First-principles data

## ScCoP [Pnma], neutral cobalt-site vacancy, 24-atom cell
r2SCAN results
density of states within about 0.4 eV of the Fermi level: 0.430 states/eV per atom
spin polarisation near the Fermi level: -17.01 %
net spin moment of the cell: 5.249 μB
largest spin moment on one atom: 0.973 μB

## Pt2NiZn [P4/mmm]
TM results
density of states within about 0.4 eV of the Fermi level: 0.899 states/eV per atom